Calculated properties

Compound & Symmetry & Case & Method & Result & expt. \\
\hline
Y$_{2}$CN$_{2}$O$_{2}$ & P-3m1 & biaxially strained by +3% in the (0001) plane & r2SCAN & lattice parameter along the a axis 3.818 Å; cell parameter along the c axis 8.016 Å; theoretical density 4.100 g/cm^3; mean nearest-neighbour (NN) spacing 1.811 Å; smallest first-neighbour distance of carbon 1.231 Å; largest C–ligand distance in the first coordination shell 1.231 Å & - \\
NbRu$_{2}$Pt & P4/mmm & - & r2SCAN & lattice parameter along the a axis 3.918 Å; cell parameter along the c axis 3.848 Å; theoretical density 13.78 g/cm^3; mean nearest-neighbour (NN) spacing 2.746 Å & - \\
Ti$_{5}$S$_{2}$Se$_{6}$Te$_{2}$ & P3m1 & - & r2SCAN+rVV10 & lattice parameter along the a axis 3.555 Å; cell parameter along the c axis 30.96 Å; theoretical density 5.059 g/cm^3; mean nearest-neighbour (NN) spacing 2.542 Å; smallest first-neighbour distance of selenium 2.512 Å; largest Se–ligand distance in the first coordination shell 2.576 Å & - \\
Ti$_{2}$TaB$_{6}$ & P6/mmm & - & r2SCAN & lattice parameter along the a axis 5.281 Å; cell parameter along the c axis 3.246 Å; theoretical density 7.233 g/cm^3; mean nearest-neighbour (NN) spacing 1.956 Å & - \\
Zr$_{6}$Al$_{2}$GaC$_{3}$ & C2/m & biaxially strained by -2% in the (001) plane & r2SCAN & lattice parameter along the a axis 5.637 Å; unit-cell edge length b 9.762 Å; cell parameter along the c axis 7.516 Å; theoretical density 5.862 g/cm^3; mean nearest-neighbour (NN) spacing 2.459 Å; smallest first-neighbour distance of zirconium 2.275 Å & - \\
ReRh2 & Cmcm & +1% biaxial strain in the (010) plane & r2SCAN & lattice parameter along the a axis 2.730 Å; unit-cell edge length b 14.10 Å; cell parameter along the c axis 4.384 Å; theoretical density 15.43 g/cm^3; mean nearest-neighbour (NN) spacing 2.670 Å; smallest first-neighbour distance of rhenium 2.675 Å & - \\
Au$_{2}$CrO$_{2}$ & P-3m1 & biaxially strained by +1% in the (0001) plane & r2SCAN & lattice parameter along the a axis 2.956 Å; cell parameter along the c axis 8.756 Å; theoretical density 11.98 g/cm^3; mean nearest-neighbour (NN) spacing 2.084 Å; smallest first-neighbour distance of oxygen 1.968 Å; largest O–ligand distance in the first coordination shell 1.968 Å & - \\
CuAu-ordered CuAlS$_{2}$ & - & - & r2SCAN & lattice parameter along the a axis 3.709 Å; cell parameter along the c axis 5.325 Å; theoretical density 3.505 g/cm^3; mean nearest-neighbour (NN) spacing 2.279 Å & CuAlS2 (I-42d): density = 3.45 g/cm³ \\